Simulation summary

[r2SCAN meta-GGA] LaCo2SiN in Cmcm, No. 63: longitudinal wave velocity of the polycrystalline aggregate = 6.090 km/s, v_t (polycrystal) = 3.390 km/s, Debye temperature from elastic wave velocities = 466.2 K
[r2SCAN meta-GGA] ordered Al0.75Ga0.25Sb0.5As0.5 in Cmm2, No. 35: longitudinal wave velocity of the polycrystalline aggregate = 5.147 km/s, v_t (polycrystal) = 2.972 km/s, Debye temperature from elastic wave velocities = 331.6 K
[DFT (PBEsol)] Nb10PtAu in P-1: longitudinal wave velocity of the polycrystalline aggregate = 5.118 km/s, v_t (polycrystal) = 2.359 km/s, Debye temperature from elastic wave velocities = 306.0 K
[DFT (PBEsol)] FeIrB in Fdd2: longitudinal wave velocity of the polycrystalline aggregate = 5.161 km/s, v_t (polycrystal) = 2.558 km/s, Debye temperature from elastic wave velocities = 382.5 K
[DFT-LDA] ordered KLi2Sb0.5As0.5 in Pmm2, No. 25: longitudinal wave velocity of the polycrystalline aggregate = 3.951 km/s, v_t (polycrystal) = 2.356 km/s, Debye temperature from elastic wave velocities = 271.4 K
[DFT (PBEsol)] CoPt2Cu in I4/mmm, No. 139: longitudinal wave velocity of the polycrystalline aggregate = 4.732 km/s, v_t (polycrystal) = 2.406 km/s, Debye temperature from elastic wave velocities = 340.4 K
[DFT (PBEsol)] BaAg2VS4 in I222, No. 23: longitudinal wave velocity of the polycrystalline aggregate = 3.583 km/s, v_t (polycrystal) = 1.608 km/s, Debye temperature from elastic wave velocities = 191.7 K
[MACE-MPA-0 (machine-learned potential)] Ti2CrCo in Fm-3m, No. 225: longitudinal wave velocity of the polycrystalline aggregate = 6.374 km/s, v_t (polycrystal) = 3.294 km/s, Debye temperature from elastic wave velocities = 463.1 K
[SevenNet-l3i5+D3(BJ) (machine-learned potential)] Al5InGa2Sb4As4 in P1: longitudinal wave velocity of the polycrystalline aggregate = 4.147 km/s, v_t (polycrystal) = 1.797 km/s, Debye temperature from elastic wave velocities = 201.8 K
[vdW-DF] vacancy-ordered double perovskite Rb2TiCl6 in Fm-3m, No. 225: longitudinal wave velocity of the polycrystalline aggregate = 3.024 km/s, v_t (polycrystal) = 1.622 km/s, Debye temperature from elastic wave velocities = 173.3 K
[DFT (PBEsol)] Cs2MgBrCl3 in Immm, No. 71: longitudinal wave velocity of the polycrystalline aggregate = 2.986 km/s, v_t (polycrystal) = 1.575 km/s, Debye temperature from elastic wave velocities = 164.9 K
[DFT (PBEsol)] La3Cu2Sn2 in Immm, No. 71: longitudinal wave velocity of the polycrystalline aggregate = 3.600 km/s, v_t (polycrystal) = 1.790 km/s, Debye temperature from elastic wave velocities = 200.8 K